DFT results

Task: estimate the r2SCAN with semicore states result for an In atom (bonded to 5 O at 2.06 to 2.25 Å) in amorphous In-Ga oxide (In:Ga = 2:1) (defect-free, quenched sample 6) (remark: such values missed their lab check, which had only other elements; a learned potential made the glass).
Answer: QCC C_Q for In-115 184 MHz

Q: What does HSE06 on r2SCAN geometries give for an In atom (bonded to 6 O; 2.65 Å from the defect) at interstitial H (charge -1; as a hydroxyl; nearest metals In at 2.3 Å, In at 2.4 Å, In at 2.7 Å, In at 2.9 Å and In at 2.9 Å) in amorphous In-Ga oxide (In:Ga = 3:1) (remark: such values missed their lab check, which had only other elements; a learned potential made the glass; metals trap two of the electrons, and in HSE06 such forms are almost never as stable as charge +1)?
A: The QCC C_Q for In-115 is -104 MHz.